Computed values

Formula & Space group & Case & Method & Remark & Result \\
\hline
molybdenum silicide (MoSi2) & I4/mmm & V_Mo-V_Si divacancy & RPBE & the same calculation in r2SCAN missed its lab check on diffusion in compounds; uses lower magnetic states in which it wasn't relaxed; may not be converged with the cell's size & E_f,eff (300 °C, stoichiometric composition) 3.65 eV \\
Ti adatom on Si/Ti-terminated C54 TiSi2(100) & - & ideal cut, with a the shortest axis and c the longest & PBEsol & not checked against measurements; may depend on the cell's size; may not be converged with the cell's size; uses lower magnetic states in which it wasn't relaxed; this ideal face wouldn't be stable in equilibrium & effective formation energy at 300 °C relative to the stoichiometric bulk crystal 0.16 eV \\
Si adatom on Ni/Si-terminated δ-Ni2Si(011) & - & ideal cut, lowest-energy termination & RPBE & not checked against measurements; may depend on the cell's size; this ideal face wouldn't be stable in equilibrium & effective formation energy at 300 °C relative to the stoichiometric bulk crystal 0.13 eV \\
tungsten silicide (WSi2) & I4/mmm & Si self-interstitial (Si(i)) & RPBE & not checked against measurements; may not be converged with the cell's size & E_f,eff (300 °C, stoichiometric composition) 5.66 eV \\
Ni vacancy on Al-terminated D513 Ni2Al3(10-11) & - & ideal cut, lowest-energy termination & PBEsol & not checked against measurements & effective formation energy at 300 °C relative to the stoichiometric bulk crystal 0.35 eV \\